Computed values

## monoclinic Pd-Au-Ag compound Pd$_{4}$Au$_{2}$Ag$_{3}$ (C2/m)
PBEsol results
lowest zone-center optical phonon frequency (negative if imaginary): 65.44 1/cm

## TiNi4S4 (I-42m)
PBEsol+DMFT results
largest screened d-shell local moment in the paramagnetic phase: 0.296 μB
largest equal-time local magnetic moment of any d shell: 1.558 μB
mass enhancement m*/m: 1.900

## tetragonal Pd$_{2}$HfGe$_{2}$ (palladium hafnium germanide) (I4/mmm)
r2SCAN results
volume per atom: 16.7 A^3/atom

## tetragonal Sc$_{4}$O$_{3}$ (scandium oxide) (I4/mmm), keeping the Y$_{4}$O$_{3}$ lattice
PBEsol results
computed E$_{gap}$: 0.00 eV